Simulation summary

Within HSE06, Be2BO3H [R-3c] is found to have a CBM effective mass of 1.26 m_0. C10H8N2S [P-1] (at 1.5 GPa) was studied in LDA, where its CBM effective mass equals 2.51 m_0. Within LDA, Ca4Mg2As2BiSb [Cm] (remark: doubtful) is found to have a CBM effective mass of 0.29 m_0. ordered Hg0.5Mg0.5S0.25Se0.75 [P3m1] was studied in PBEsol (remark: doubtful: the gap is so narrow that the bands may be inverted), where its CBM effective mass equals 0.05 m_0. Within r²SCAN+D3(BJ), WSSe [Pm] is found to have a CBM effective mass of 0.49 m_0. F [R-3m] was studied in HSE06+D3 (remark: doubtful: two programs disagree under rVV10), where its CBM effective mass equals 1.62 m_0. ordered Si0.5Ge2.5N4 [Pm] was studied in PBEsol, where its CBM effective mass equals 0.28 m_0. LaCuO3 [Ama2] was studied in r2SCAN, where its CBM effective mass equals 2.57 m_0. Within HSE06, NaHCl2 [Pnnm] is found to have a CBM effective mass of 0.42 m_0. LiYNiSn [F-43m] was studied in MS0, where its CBM effective mass equals 0.73 m_0. PbHg2S3 [Cc] was studied in PBEsol, where its CBM effective mass equals 0.30 m_0. C5H3I2N [Fmm2] was studied in HSE06+D3, where its CBM effective mass equals 0.88 m_0.